{"compound": "gaseous CH3C(O)CHC(CH3)NH", "method": "ωB97M-V//ωB97X-D3(BJ)", "remark": "not checked against measurements", "AIE (cation rearranges) [eV]": 7.53}